Simulation summary

* monoclinic HfO₂, pair made of a scandium substitutional on hafnium and an aluminum substitutional on hafnium: HSE M_tot (q = -2) 0 μB